## tetragonal ScTiCu4SiAl in P4/mmm
LDA results
remark: doubtful: it includes the strain energy of another functional's geometry
E_f: -0.37 eV atom⁻¹

## Cu2SnTe3 in Imm2, +3% biaxial strain in the (010) plane
HLE17 results
DOS within ~0.2 eV of EF: 0.141 states/eV per atom

## Be2Cd4SeTe5 in P3m1
PBEsol results
Voigt–Reuss–Hill shear modulus: 17.32 GPa
Young's modulus (Voigt–Reuss–Hill average): 46.24 GPa
c11: 68.69 GPa
c12: 31.85 GPa
c13: 32.43 GPa

## tetragonal AgZn2AlSe4 in I-42m
PBEsol results
electron effective mass: 0.10 m_e

## orthorhombic Ba4BiAsO8 in Cmmm, uniaxial strain ∥ [100]: -0.75%
HISS+SOC results
atomic volume: 16.4 Å^3/atom

## tetragonal Nb7Au in P4/mmm, at 4 gigapascals
r²SCAN results
relative volume change: -2.084 %

## TiNb3CN3 in Pm-3m
PBEsol results
atomic volume: 10.4 Å^3/atom

## tetragonal Zr3HfCu2 in P4/mmm
PET-OMat-S (machine-learned potential) results
bulk modulus B: 105 GPa